Computed values

C6F4I2 (P21/c), at 2 GPa
functional: HSE06+D3
longest distance from C to its first shell of neighbours: 1.382 Å
change in volume: -14.42 %

TaHfScO₆ (P3̄1c, no. 163), (0001) plane strained biaxially by -2.25%
functional: ωB97X
calculated smallest direct gap: 10.69 eV

Au₂Ba₂Te₂Se (C2/m, no. 12)
functional: PBEsol
calculated smallest direct gap: 0.761 eV

ZnInCsF₆ (P312, no. 149)
functional: PBEsol
shear modulus (Hill average): 12.52 GPa
Young's modulus (Hill average): 33.24 GPa
elastic constant C11: 64.39 GPa
elastic constant C12: 36.54 GPa
elastic constant C13: 19.76 GPa

NiYO₂ (P4/mmm, no. 123), constrained to the LaNiO₂ lattice
functional: HISS
remark: doubtful
net magnetic moment: 0.25 μB/atom

F (Cmce)
functional: evGW0@r2SCAN
calculated band gap: 10.75 eV

WCrPb₂O₆ (Fm3̄m, no. 225)
functional: PBEsol
density of states within about 0.2 eV of the Fermi level: 0.201 states/eV per atom
spin polarisation near the Fermi level: -93.52 %
largest spin moment on one atom: 2.300 μB

ordered SrZr₀.₅Ti₀.₅O₃ (P4/mmm, no. 123)
functional: HSE06
calculated band gap: 3.32 eV

HfTiFe3As2 (R3m)
functional: revTPSS
calculated band gap: 0.74 eV

PbZnTe2 (P4/mmm)
functional: BEEF-vdW
calculated band gap: 0.00 eV

Cd2Hg2SeTe3 (Ima2)
functional: Stillinger-Weber (force field)
bulk modulus: 45 GPa

In4Al3NAs6 (R3m), +4.5% biaxial strain in the (0001) plane
functional: GAM
energy relative to the unstrained cell: 33.82 meV/atom
mean in-plane stress, positive in tension: 4.349 GPa

Hf3Cr2C2N3 (I4mm)
functional: M06-SX
net magnetic moment: 0.60 μB/atom

InTe₂ (P3̄m1, no. 164)
functional: HSE06
density of states within about 0.2 eV of the Fermi level: 0.498 states/eV per atom
mean Fermi velocity: 8.265 10⁵ m/s

Al₃Ni₂Ru (P3̄m1, no. 164), (112̄0) plane strained biaxially by +0.75%
functional: r²SCAN
density of states within about 0.2 eV of the Fermi level: 0.494 states/eV per atom
energy relative to the unstrained cell: 1.509 meV/atom
mean in-plane stress, positive in tension: 2.546 GPa

ordered PbZnS₀.₅Se₁.₅ (Cm, no. 8)
functional: B3PW91
calculated band gap: 0.80 eV

Lu2ZnGe2 (Immm)
functional: r²SCAN
density: 9.396 g/cm³
mean distance to the nearest neighbour: 2.710 Å
lattice constant a: 4.035 Å
lattice constant b: 5.816 Å
lattice constant c: 8.442 Å
mean distance from the Ge site to its 3 nearest neighbours: 2.578 Å

ordered AgGaS₀.₅Se₁.₅ (P1, no. 1), P1 ordering, 58% unlike pairs
functional: PBEsol
formation energy: -0.37 eV/atom

CuPdLa₂Sb₂O₂ (P4̄m2, no. 115)
functional: BLYP
remark: doubtful: it includes the strain energy of another functional's geometry
formation energy: -1.78 eV/atom

In2Al4As3Sb3 (P3m1)
functional: vdW-DF2
formation energy: -0.33 eV/atom

NiAuF₆ (R3̄, no. 148)
functional: PET-OMat-S (machine-learned potential)
volume: 13.5 Å³/atom

V7Mo2 (C2/m)
functional: PET-OMat-S (machine-learned potential)
bulk modulus: 185 GPa

InAgSe₂ (P4₂/m, no. 84), +1% [100] uniaxial strain, lateral dimensions fixed
functional: DD-r2SCANH
calculated smallest direct gap: 4.348 eV
measured: unstrained InAgSe2 (chalcopyrite, I-42d): band gap 1.2 eV (298 K)

PdV₄ (Fmmm, no. 69)
functional: LDA
density of states within about 0.2 eV of the Fermi level: 1.261 states/eV per atom

ordered Ga₀.₅Al₀.₅P (P3m1, no. 156)
functional: SevenNet-l3i5 (machine-learned potential)
volume: 20.8 Å³/atom

Ni₃PtFe₃Mn (Cm, no. 8)
functional: N12
remark: not the ground state
density of states within about 0.2 eV of the Fermi level: 1.297 states/eV per atom
spin polarisation near the Fermi level: -5.18 %
largest spin moment on one atom: 2.534 μB

PdGe₂ (C2/m, no. 12)
functional: r²SCAN
mean distance from the Pd site to its 11 nearest neighbours: 2.894 Å

Ir3Cu7 (Cm)
functional: HSE06
remark: doubtful: it includes the strain energy of another functional's geometry
formation energy: 0.11 eV/atom

AlAuGeSe₄ (I4̄, no. 82)
functional: HSE06
formation energy: -0.50 eV/atom

Ag₅Ni (Cmmm, no. 65)
functional: LDA
remark: doubtful: it includes the strain energy of another functional's geometry
formation energy: 0.16 eV/atom

Nb₂MoC (Cmcm, no. 63)
functional: r²SCAN
density: 8.647 g/cm³
mean distance to the nearest neighbour: 2.293 Å
lattice constant a: 3.072 Å
lattice constant b: 10.15 Å
lattice constant c: 7.235 Å
mean distance from the Nb site to its 2 nearest neighbours: 2.377 Å

AuAgLa₄Ge₄ (Cm, no. 8)
functional: PET-OMAD-S (machine-learned potential)
bulk modulus: 64 GPa